francium platinum fluoride FrPtF6 (space group R-3m), biaxially strained by -1% in the (0001) plane by HSE06 hybrid DFT (remark: doubtful: the cell isn't fully relaxed) => theoretical band-gap energy 0.0 eV